Calculated properties

According to TM, Sc₃AlO₆ (No. 148) has a formation energy per atom of -3.51 eV atom⁻¹.
According to PBEsol, CdSnAs₂ (No. 115) (remark: without LO-TO splitting) has a top zone-centre optical mode of 220 1/cm.